Calculated properties

crystal, case, theory, remark, minimum Ir–C bond length [angstrom], longest Ir–C bond [angstrom], shortest bond length Ir-Ir (to the surface) [Å], longest bond length Ir-Ir (to the surface) [Å], z − z(top heavy atom of the adsorbate-free surface) [angstrom]
bare Ir(111), "Ir atom (bonded to 5 C, and to 3 Ir of the surface) of intact adsorbed (1,3-cyclohexadiene)(methylcyclopentadienyl)iridium, coverage 0.98 per nm²", r2SCAN+rVV10, "partly dissociated, with a bond stretched by over 18%", 2.11, 2.23, 2.55, 2.80, 2.1